DFT results

r2SCAN+rVV10 gives a surface Hf atom (bonded to 5 O and F, and to N of the adsorbate; 3.4 Å below the adsorbate-free surface's top heavy atom) beside intact adsorbed trisilylamine on amorphous HfO2 surface at a coverage of 6.7 F atoms per nm² (adsorbate coverage of 0.84 per nm²) (remark: one small patch, and a learned potential made the glass; the surface is metastable, as it has a lower form) a shortest bond length Hf-O of 1.98 Å, a longest bond length Hf-O of 2.44 Å, a bond length Hf-F of 2.07 Å and a bond length Hf-N (to the adsorbate) of 2.54 Å.